* BeHfB [Pmmm]: r2SCAN+rVV10 density 9.79 g/cm³, cohesive energy 6.26 eV/atom, states at Fermi level 0.37 per eV per atom
* GaBaF [Cmcm]: r2SCAN density 4.85 g/cm³, energy above competing phases 112 meV/atom, cohesive energy 4.19 eV/atom, states at Fermi level 0.27 per eV per atom
* Nb2NSe2 [R-3m]: r2SCAN+rVV10 density 6.84 g/cm³, cohesive energy 5.83 eV/atom, states at Fermi level 0.427 per eV per atom
* rhombohedral AgBiSe2 [R-3m]: r2SCAN+rVV10 density 8.08 g/cm³, energy above competing phases -10 meV/atom, cohesive energy 3.11 eV/atom; vs observed: AgBiSe2 (P-3m1): density 7.95 g/cm³ (300 K, X-ray density)
* PbTaSe2 [P-6m2]: r2SCAN density 9.68 g/cm³, cohesive energy 4.65 eV/atom, states at Fermi level 0.375 per eV per atom
* Mo2NaO6 [Fm-3m]: r2SCAN density 4.62 g/cm³, energy above competing phases 34 meV/atom, cohesive energy 5.40 eV/atom, states at Fermi level 0.16 per eV per atom
* KPO3 [P21/c]: r2SCAN density 2.61 g/cm³, energy above competing phases -75 meV/atom, cohesive energy 5.00 eV/atom; vs observed: KPO3 (phase not stated): density 2.392 g/cm³
* PdKH2 [Cmcm]: r2SCAN+rVV10 density 3.73 g/cm³, energy above competing phases 92 meV/atom, cohesive energy 2.72 eV/atom, states at Fermi level 0.38 per eV per atom